{"formula": "CsNa2NbO4", "sg": "I-42m", "case": "-1% biaxial strain in the (001) plane", "xc": "r2SCAN meta-GGA", "total energy per atom referenced to zero strain [meV/atom]": 1.056, "half-trace of the in-plane stress tensor (compression negative) [GPa]": -0.947}
{"formula": "Ag2Ga2LaSr", "sg": "P-3m1", "case": "+1.2% uniaxial strain along [11-20]", "xc": "DFT (PBEsol)", "lowest Γ-point phonon frequency excluding acoustic modes (imaginary reported as negative) [cm⁻¹]": 68.18}
{"formula": "ordered Mg0.25Cd0.75Se", "sg": "C2/m", "xc": "optB88-vdW", "near-Fermi-level density of states (DOS, window half-width ≈ 0.2 eV) [states/eV per atom]": 0.167}
{"formula": "Ga5PdSc3", "sg": "P-62m", "xc": "HSE06 hybrid DFT", "near-Fermi-level density of states (DOS, window half-width ≈ 0.2 eV) [states/eV per atom]": 0.198}
{"formula": "RuAl2", "sg": "I4/mmm", "xc": "DFT (PBEsol)", "average volume per atom [Å³/atom]": 13.7}
{"formula": "Cu3Ir", "sg": "I4/mmm", "xc": "r2SCAN meta-GGA", "resistivity–mean free path product in the basal plane [10⁻¹⁶ Ω m²]": 12.04, "bulk resistivity × MFP, c direction [10⁻¹⁶ Ω m²]": 23.67}
{"formula": "Li4CuNCl2", "sg": "Immm", "xc": "r2SCAN meta-GGA", "remark": "doubtful", "electron effective mass m* [mₑ]": 0.46}
{"formula": "NbTaTi", "sg": "I4mm", "xc": "r²SCAN-L", "average volume per atom [Å³/atom]": 17.8}
{"formula": "Sc2Hf2O5Se2", "sg": "I4/mmm", "xc": "MACE-MPA-0 (machine-learned potential)", "C44 [GPa]": 35.02, "Poisson's ratio νH in the Hill approximation": 0.335, "polycrystalline P-wave velocity [km s⁻¹]": 5.565, "transverse elastic wave velocity in the polycrystal [km s⁻¹]": 2.773, "elastic Debye temperature θD [K]": 365.9}
{"formula": "BiGaO4", "sg": "Cmmm", "xc": "PBEsol+D3(BJ)", "remark": "doubtful", "lowest Γ-point phonon frequency excluding acoustic modes (imaginary reported as negative) [cm⁻¹]": 63.85}
{"formula": "BaRhIrSn2", "sg": "I-4m2", "xc": "DFT (PBEsol)", "C33 [GPa]": 94.53, "C44 [GPa]": 44.96, "ħω_p (directional average) [eV]": 3.412, "in-plane Drude plasma frequency [eV]": 2.891, "ħω_p,c [eV]": 4.268, "product of resistivity and electron mean free path, averaged over directions [10⁻¹⁶ Ω m²]": 24.98}
{"formula": "ZnAlBO4", "sg": "I-4", "case": "-0.8% biaxial strain in the (001) plane", "xc": "vdW-DF3-opt1", "total energy per atom referenced to zero strain [meV/atom]": 0.832, "half-trace of the in-plane stress tensor (compression negative) [GPa]": -1.426}
{"formula": "VCu3", "sg": "Pm-3m", "xc": "HSE06 hybrid DFT", "near-Fermi-level density of states (DOS, window half-width ≈ 0.2 eV) [states/eV per atom]": 0.266, "spin polarisation near the Fermi level [%]": -24.37, "Voigt–Reuss–Hill shear modulus [GPa]": 45.48, "Young's modulus E in the Hill approximation [GPa]": 120.3, "C11 [GPa]": 152.1, "C12 [GPa]": 93.49}
{"formula": "calcite-type CMgO3", "case": "+1.5% biaxial strain in the (0001) plane", "lab value": "unstrained CMgO3 (magnesite, R-3c): thermal conductivity = 5.84 W/(m K) (293 K), thermal conductivity = 5.82 W/(m K) (298 K, natural), thermal conductivity = 5.83 W/(m K)", "xc": "PET-OMat-S (machine-learned potential)", "mean phonon thermal conductivity κph at a temperature of 300 K [W/(m·K)]": 12.26, "300 K lattice thermal conductivity (LTC) transverse to the c axis [W/(m·K)]": 12.71, "c-axis component of the lattice thermal conductivity tensor at 300 K [W/(m·K)]": 11.36, "direction-averaged lattice contribution to the thermal conductivity at 300 K with every element isotopically pure [W/(m·K)]": 12.57}
{"formula": "ordered Sn0.5Ge0.5O2", "sg": "P-421m", "xc": "PET-OMAD-S (machine-learned potential)", "average volume per atom [Å³/atom]": 10.8}
{"formula": "C49 Si2Ti", "sg": "Cmcm", "xc": "PET-OMat-S (machine-learned potential)", "lowest Γ-point phonon frequency excluding acoustic modes (imaginary reported as negative) [cm⁻¹]": 182.3}